Computed values

crystal, space group, case, method, remark, result
barium gallium aluminum germanide (Ba2Ga3Al4Ge), "P-4m2, No. 115", -, SG4, doubtful, density of states within about 0.4 eV of the Fermi level 0.237 states/eV per atom
Ca2Cu3ZnGa4, P-4m2, -, HSE06, -, density of states within about 0.4 eV of the Fermi level 0.329 states/eV per atom
intermetallic Rh3PtGa2, "P2/m, No. 10", -, optB88-vdW, -, density of states within about 0.4 eV of the Fermi level 0.707 states/eV per atom
intermetallic Nb3Mo3PtAl, "R3, No. 146", "mercury-on-aluminum substitution, 1 in 4", PBEsol, -, density of states within about 0.4 eV of the Fermi level 1.039 states/eV per atom
niobium palladium silicide (NbPdSi), "Pnma, No. 62", "vanadium-on-niobium substitution, 12.5% V", HISS, -, density of states within about 0.4 eV of the Fermi level 0.373 states/eV per atom
BaPt2CuGa4, R-3m, -, HISS, -, density of states within about 0.4 eV of the Fermi level 0.335 states/eV per atom
intermetallic Nb2CuSn, "P4/mmm, No. 123", -, r2SCAN, -, density of states within about 0.4 eV of the Fermi level 0.442 states/eV per atom
Al5AsTe4, "Immm, No. 71", -, HSE06, -, density of states within about 0.4 eV of the Fermi level 0.300 states/eV per atom
intermetallic Sc4Pd2CuIn, "R-3m, No. 166", "neutral indium antisite on the palladium site, 32-atom cell", TM, -, density of states within about 0.4 eV of the Fermi level 0.740 states/eV per atom
GeSi11C2, "Cm, No. 8", "neutral vacant carbon site (site 1 of 2), 28-atom cell", HSE06, doubtful: a label or description may not fit the structure that was computed, density of states within about 0.4 eV of the Fermi level 0.106 states/eV per atom
scandium zirconium sulfide (Sc2ZrS3), "P63/mmc, No. 194", "neutral vacant sulfur site (next to 6 Sc), 36-atom cell", PBEsol, -, density of states within about 0.4 eV of the Fermi level 0.479 states/eV per atom
Sn2Si5C6Ge, R3m, "B substituting for C (site 6 of 6), 5.56% B", HSE06, -, density of states within about 0.4 eV of the Fermi level 0.046 states/eV per atom
indium antimonide (InSb), "Cmcm, No. 63", -, OFR2, -, density of states within about 0.4 eV of the Fermi level 0.405 states/eV per atom
intermetallic Ta3Nb13, "Amm2, No. 38", "scandium-on-tantalum substitution (next to 6 Nb and 2 Ta), 1 in 6", r2SCAN, -, density of states within about 0.4 eV of the Fermi level 1.352 states/eV per atom
intermetallic MgPt7, "Fm-3m, No. 225", -, r2SCAN, -, density of states within about 0.4 eV of the Fermi level 0.990 states/eV per atom
Zr5Ti4Ir4, I4/m, -, HSE06, -, density of states within about 0.4 eV of the Fermi level 0.607 states/eV per atom
InGa3AsSb3, R3m, "neutral Ga-on-In antisite, 32-atom cell", r2SCAN, -, density of states within about 0.4 eV of the Fermi level 0.049 states/eV per atom
strontium iridium cobalt silicide (Sr2IrCoSi2), "P-4m2, No. 115", "iron-on-iridium substitution, 1 in 4", HSE12s, -, density of states within about 0.4 eV of the Fermi level 0.442 states/eV per atom
intermetallic Ti2Rh, "I4/mmm, No. 139", "zinc-on-rhodium substitution, 1 in 9", LDA, -, density of states within about 0.4 eV of the Fermi level 0.629 states/eV per atom
scandium indium nitride (Sc3InN2), "P63/mmc, No. 194", -, AM05, -, density of states within about 0.4 eV of the Fermi level 0.355 states/eV per atom
intermetallic TiCuAl, "I4mm, No. 107", "gold-on-copper substitution, 1 in 9", r2SCAN, -, density of states within about 0.4 eV of the Fermi level 0.644 states/eV per atom
intermetallic Ni2In3, "P-3m1, No. 164", "sodium-on-nickel substitution, 1 in 12", MS-B86bl, -, density of states within about 0.4 eV of the Fermi level 0.349 states/eV per atom
vanadium oxide (VO), "P4/nmm, No. 129", "neutral vacant vanadium site, 32-atom cell", r2SCAN, "doubtful: the cells may be in different spin or electronic states, so their differences needn't come from the stated change", density of states within about 0.4 eV of the Fermi level 0.257 states/eV per atom
intermetallic U2Ni2Sn, "P4/mbm, No. 127", "cobalt-on-nickel substitution, 12.5% Co", MS-B86bl, -, density of states within about 0.4 eV of the Fermi level 1.778 states/eV per atom; spin polarisation near the Fermi level 30.39 %; net spin moment of the cell 5.856 μB; largest spin moment on one atom 0.729 μB